Q: What does HSE06 give for the Ag_Si defect in zinc blende Si0.5Ge0.5 [F-43m] (an ordered alloy, charge -1, spin 1, about C3v symmetry, nucleus: Ge with 4 Si at 2.40 to 2.41 Å, 6.05 Å from the atom with the most spin, mean of 6 alike) (remark: the ground state is unsure; the isotropic part lacks core polarization)?
A: The ⁷³Ge Fermi contact hyperfine interaction is -5.40 MHz and the anisotropic ⁷³Ge hyperfine coupling constant b (A∥ = a + 2b) is -0.98 MHz.